* CuHg3GaTe5 in C2221, temperature: 300: r2SCAN+rVV10 (remark: without scattering by electrons) lattice thermal conductivity in its best direction at 300 K by the Boltzmann equation in r2SCAN 0.83 W/(m K), mean lattice thermal conductivity with one isotope of each element at 300 K by the Boltzmann equation in r2SCAN 0.65 W/(m K), lattice thermal conductivity along a at 300 K by the Boltzmann equation in r2SCAN 0.73 W/(m K), lattice thermal conductivity along b at 300 K by the Boltzmann equation in r2SCAN 0.39 W/(m K), lattice thermal conductivity along c at 300 K by the Boltzmann equation in r2SCAN 0.83 W/(m K)